r2SCAN meta-GGA gives LaCoRu (Imma) a La local moment of -0.15 μ_B, a Co local moment of 1.76 μ_B and a Ru local moment of 0.69 μ_B.
r2SCAN meta-GGA gives YNi9Zn2 (R-3m) an Y local moment of -0.05 μ_B.
r2SCAN meta-GGA gives NiPd6Zn2 (P4_2/mnm) a Ni local moment of 1.08 μ_B.
r²SCAN+U gives Cd2PtPuO6 (C2/m) a Pt local moment of -0.33 μ_B and a Pu local moment of 2.50 μ_B.
r²SCAN+U gives RaCeMn2O5 (P4/mmm) a Ce local moment of 0.70 μ_B.
r²SCAN+rVV10 gives AgCu2Cl6 (P-1) an Ag local moment of 0.35 μ_B and a Cu local moment of 0.60 μ_B.
r2SCAN meta-GGA gives Ba3Ce2UN6 (C2/m) a Ce local moment of 0.14 μ_B and a U local moment of 0.71 μ_B.
r2SCAN meta-GGA gives Ni4Pd (Immm) a Pd local moment of 0.27 μ_B.